First-principles data

compound & space group & method & remark & elongation of the crystal's equilibrium form & equilibrium morphology flatness & surface area fraction of the dominant form on the equilibrium crystal shape [%] & average surface energy of the equilibrium crystal shape [J m-2] & energy of formation of a 5 nm nanocrystal [eV per atom] & sphericity of the Wulff shape \\
\hline
Rh3Te2 & Cmcm, No. 63 & r2SCAN+rVV10 & with most of the surface rearranged & 1.22 & 1.17 & 34 & 1.08 & -0.138 & 0.92 \\